Computed values

According to DFT-r2SCAN, Ge on In's site near the interface of amorphous HfO2 on amorphous In3GaZn2O8 (0.7 Å into the amorphous In3GaZn2O8 from interface 2, at a site bonded to 6 O) (remark: one site in one model; one charge is only metastable; the same calculation in HSE06 missed its lab check) has a defect level (+1/-1) above E_V of a-In3GaZn2O8 of 2.37 eV. According to DFT-HSE06, C_O point defect close to the interface of amorphous Al2O3 on amorphous In3GaZn2O8 (5.3 Å into the amorphous In3GaZn2O8 from interface 1) (remark: one site in one model; one charge is only metastable; the glass itself may hold the carrier; includes a wider rearrangement of the stack; an unsure charge correction; this method missed its lab check) has a defect level (+6/+4) above E_V of a-In3GaZn2O8 of 2.74 eV.